First-principles data

GGA-PBE gives In2AlPAs2(010) [Cm] (6.3 Å thick film) an ionisation energy of 5.20 eV.
PET-OMAD-S (machine-learned potential) predicts that a 2D form of BiSb5Se9 (remark: doubtful: the cell and its end members may not have kept one structure) has a ΔE_mix vs. isostructural 2D Sb2Se3 and 2D Bi2Se3 of -1.385 meV atom⁻¹.